r2SCAN gives Hf₂CN (R3̄m, rhombohedral) a volume of 12.1 Å³ per atom.
r2SCAN gives Ag₂Nb₃S₆ (Cmc2₁, orthorhombic) a bulk modulus of 84 GPa.
HSE06 predicts that LiZn₂PCl₂ (I4̄m2, tetragonal) has a formation energy of -1.08 eV per atom.
r2SCAN predicts that BeSiB₂P₄ (I4̄, tetragonal) has a density of 2.70 g/cm³, an energy above competing phases of 84 meV/atom and a cohesive energy of 4.68 eV/atom.
the study of doping limits (r²SCAN, against HSE06's band edges) predicts that K2Mg2AsP (Pmma) has a p-type doping limit above the valence-band top of -0.36 eV, a n-type doping limit below the conduction-band bottom of -0.16 eV and a higher doping limit of -0.16 eV.
r²SCAN+rVV10 gives La2Sn (I4/mmm) a shear modulus of 29 GPa and a Young's modulus of 72 GPa.
r2SCAN predicts that the (111) facet of CaBe2Ge2-type LaNi₂As₂ (nonmagnetic calculation) has a surface energy of 1.06 J/m².
DD-RSH-CAM with spin-orbit coupling gives LaAlN₂ (Pna2₁, orthorhombic) a calculated band gap of 3.22 eV.
r²SCAN+rVV10 gives Na3BiSe4 (I-43m) a net magnetic moment of 0.00 μB per atom.
r2SCAN gives ScNi6Ge4 (P-6m2) a net magnetic moment of 0.00 μB per atom.
r²SCAN+rVV10 gives the (100) facet of Ac₂GaN₃ (P2₁/c, monoclinic) (remark: about 1.4 eV more on a face of like energy) a semilocal electron affinity of 0.43 eV and a semilocal ionisation energy of 2.30 eV.
r²SCAN+rVV10 gives radium chloride (Pnma, orthorhombic) a volume of 31.1 Å³ per atom.
r2SCAN predicts that Sr₆Cr₂Ge₃MoO₁₈ (P3̄m1, trigonal) has a net magnetic moment of 0.00 μB per atom.
r2SCAN predicts that RbBaB3O6 (P6322) has a volume of 14.2 Å³ per atom.
r²SCAN+rVV10 gives Li₂CaBr₄ (I4/mmm, tetragonal) a volume of 25.5 Å³ per atom.
r2SCAN predicts that La₂Th₂TiN₅ (Immm, orthorhombic) has a net magnetic moment of 0.00 μB per atom.